First-principles data

* non-crystalline In–Ga–Zn oxide with [In]:[Ga]:[Zn] = 1:1:2, Zn atom (bonded to 4 O; 2.82 Å from the defect) at an O vacancy (charge 0; the missing O was bonded to 1 In and 2 Zn; nearest metals Zn at 1.6 Å, Zn at 1.6 Å, In at 2.1 Å, Zn at 2.8 Å and In at 3.0 Å): DFT (r2SCAN) (remark: not checked against measurements; a learned potential made the glass; with the core hole its sign may differ) initial-state Zn 1s binding-energy shift (relative to its element's mean in the defect-free film) 0.04 eV, initial-state Zn 1s binding-energy shift (relative to the same atom without the defect) 0.06 eV